First-principles data

r²SCAN run on coincidence interface of Mo(110) with N-terminated WC-type TaN(0001), commensurate 15:14 interface supercell, rotated 0.4°, TaN strained 1.4%/-0.7% (remark: an idealized interface) finished: minimum Mo-N separation across the interface = 2.14 Å, minimum Mo-Ta separation across the interface = 2.81 Å